{"formula": "Al4PAs2Sb", "sg": "P-42m", "xc": "r2SCAN", "theoretical density [g cm⁻³]": 3.582, "mean nearest-neighbor separation [Å]": 2.456, "length of lattice vector a [Å]": 5.754, "lattice parameter c [Å]": 5.749, "mean bond length between the Al site and its 4 nearest neighbours [Å]": 2.492}
{"formula": "Al₆MoNb", "sg": "P4/mmm", "xc": "PBEsol", "volume per atom [Å³ per atom]": 15.2}
{"formula": "CdZn3S3Te", "sg": "P3m1", "case": "at 0.5 GPa", "xc": "DD-RSH-CAM", "computed E_g (direct) [eV]": 1.570}
{"formula": "PtPdF₆", "sg": "R-3", "xc": "PET-MAD-S 1.6 (machine-learned potential)", "ΔH_f [eV per atom]": -1.42}